Calculated properties

## La4Ni4As2SbP in Imm2
HSE results
remark: doubtful: the cell and its end members may not have kept one structure
mixing energy relative to La2Ni2AsP and La2Ni2AsSb in the P-6m2 structure: -0.560 meV per atom